the Boltzmann equation for a metal (r2SCAN, scaled by Ziman's formula, with PBEsol's spin-orbit correction) gives the scandium palladium antimonide ScPd5Sb (P4/mmm) an electrical resistivity due to phonon scattering at 77 K in the Ziman approximation, using r2SCAN with any correction for spin-orbit interaction of 3.02 uOhm cm.
the Boltzmann equation for a metal (r2SCAN, scaled by Ziman's formula, with PBEsol's spin-orbit correction) predicts that the Ca-La-Pt compound Ca3La3Pt4 (Amm2) has an electrical resistivity due to phonon scattering at 77 K in the Ziman approximation, using r2SCAN with any correction for spin-orbit interaction of 29.01 uOhm cm.
the Boltzmann equation for a metal (r2SCAN, scaled by Ziman's formula, with PBEsol's spin-orbit correction) gives the yttrium gold telluride Y2AuTe (Cmcm) an electrical resistivity due to phonon scattering at 77 K in the Ziman approximation, using r2SCAN with any correction for spin-orbit interaction of 13.11 uOhm cm.
the Boltzmann equation for a metal (r2SCAN, scaled by Ziman's formula, with PBEsol's spin-orbit correction) gives the zirconium copper antimonide Zr2CuSb3 (P-4m2) an electrical resistivity due to phonon scattering at 77 K in the Ziman approximation, using r2SCAN with any correction for spin-orbit interaction of 7.62 uOhm cm.
the Boltzmann equation for a metal (r2SCAN, scaled by Ziman's formula, with PBEsol's spin-orbit correction) gives PaSc3Pd12 (Im-3m) (spin-orbit: if heavy) an electrical resistivity due to phonon scattering at 77 K in the Ziman approximation, using r2SCAN with any correction for spin-orbit interaction of 2.11 uOhm cm.
the Boltzmann equation for a metal (r2SCAN, scaled by Ziman's formula, with PBEsol's spin-orbit correction) predicts that Ti3SnC2 MAX phase (P63/mmc) has an electrical resistivity due to phonon scattering at 77 K in the Ziman approximation, using r2SCAN with any correction for spin-orbit interaction of 1.32 uOhm cm.
the Boltzmann equation for a metal (r2SCAN, scaled by Ziman's formula, with PBEsol's spin-orbit correction) predicts that the Rh-Sn compound Rh2Sn3 (P6_3/mmc) has an electrical resistivity due to phonon scattering at 77 K in the Ziman approximation, using r2SCAN with any correction for spin-orbit interaction of 3.15 uOhm cm.
the Boltzmann equation for a metal (r2SCAN, scaled by Ziman's formula, with PBEsol's spin-orbit correction) gives the calcium hafnium nitride CaHf3N4 (R-3m) (spin-orbit: if heavy) an electrical resistivity due to phonon scattering at 77 K in the Ziman approximation, using r2SCAN with any correction for spin-orbit interaction of 4.43 uOhm cm.